Computed values

compound & symmetry & case & method & remark & result \\
\hline
O$_6$SrTeTi & #163 & - & r²SCAN & - & electronic permittivity 3.74; ionic permittivity 8.92; refractive index 1.93; birefringence 0.304; reflectance below the gap 0.101; electronic polarisability 14.3 Å³ per formula unit \\
BiGaPt$_2$Zr$_2$ & #122 & at 300 K & r²SCAN & - & lattice thermal conductivity 8.8 W/(m K); isotopically pure lattice thermal conductivity 8.8 W/(m K); lattice thermal conductivity in 100 nm grains 4.4 W/(m K); lattice thermal diffusivity 4.7 mm²/s; isochoric heat capacity 1.86 MJ/(m³ K); heat capacity weighted anharmonic linewidth percent of frequency 0.52 \\
CoGaO$_6$Te & #102 & - & r²SCAN+U & - & rms displacement at 298 K (O, c) 0.057 Å; rms displacement at 298 K (O, perpendicular to c) 0.071 Å \\
BH$_4$NaO$_4$ & #19 & - & r²SCAN & signs depend on the cell's orientation & piezoelectric stress coefficient (e14) 0.23 C/m²; piezoelectric stress coefficient (e25) 0.54 C/m²; piezoelectric stress coefficient (e36) 0.14 C/m² \\
brownmillerite Al$_2$Ca$_2$O$_5$ & - & electrons in the conduction band & r²SCAN + spin-orbit coupling & - & Seebeck coefficient at 900 K (doping 1e+18 per cm³) -547 μV/K; Seebeck coefficient at 900 K (doping 1e+19 per cm³) -350 μV/K; Seebeck coefficient at 900 K (doping 1e+20 per cm³) -166 μV/K \\
K$_3$O$_4$Sb & #13 & - & r²SCAN & - & volume 16.2 Å³ per atom \\
CoNbSn & #216 & - & r²SCAN & - & strongest Raman line 210 cm-1; strongest Raman line percent of area 70; strongest Raman line efficiency 12000 ×10⁻⁹ per cm per sr; total Raman efficiency 17000 ×10⁻⁹ per cm per sr; mean electronic permittivity 21.96 \\
BaCa$_2$O$_3$ & #164 & electrons in the conduction band & HSE06 + spin-orbit coupling & - & Seebeck coefficient at 600 K (doping 1e+18 per cm³) -633 μV/K; Seebeck coefficient at 600 K (doping 1e+19 per cm³) -435 μV/K; Seebeck coefficient at 600 K (doping 1e+20 per cm³) -243 μV/K; Seebeck coefficient at 600 K (doping 1e+21 per cm³) -86 μV/K \\
CsCrF4 & P-62m & - & r²SCAN+U & - & calculated least direct gap 3.29 eV \\
CuMnSe$_4$Zn$_2$ & #121 & at 300 K & r²SCAN & metallic, and in good metals electrons carry most of the heat; the lattice part leaves out scattering by electrons, so may be too high & lattice thermal conductivity 9.4 W/(m K); isotopically pure lattice thermal conductivity 9.6 W/(m K); lattice thermal conductivity in 100 nm grains 4.5 W/(m K); lattice thermal diffusivity 5.3 mm²/s; isochoric heat capacity 1.75 MJ/(m³ K); heat capacity weighted anharmonic linewidth percent of frequency 1.5 \\
Ag2Al2Te3Se & C2 & electrons & r²SCAN + spin-orbit coupling & - & Seebeck coefficient at 600 K (doping 1e+18 per cm³) -348 μV/K; Seebeck coefficient at 600 K (doping 1e+19 per cm³) -167 μV/K; Seebeck coefficient at 600 K (doping 1e+20 per cm³) -61 μV/K \\
CsPS$_2$Se & #71 & - & r²SCAN+rVV10 & - & rms displacement at 298 K (Cs, a) 0.159 Å; rms displacement at 298 K (Cs, b) 0.170 Å; rms displacement at 298 K (Cs, c) 0.182 Å; rms displacement at 298 K (P, a) 0.140 Å; rms displacement at 298 K (P, b) 0.171 Å; rms displacement at 298 K (P, c) 0.138 Å \\